Computed values

| Formula | Case | Functional | Quadrupole coupling constant CQ(²⁷Al) [MHz] | Spin density integrated over the atom's Voronoi cell [electrons] |
|---|---|---|---|---|
| wurtzite aluminum nitride | Be_Al defect, charge 0, spin 1/2, about C3v symmetry, nucleus: Al with 4 N at 1.87 to 1.90 Å, 1.89 Å from the atom with the most spin, mean of 3 alike | PBEsol on HSE06 geometries | 4.72 | 0.000 |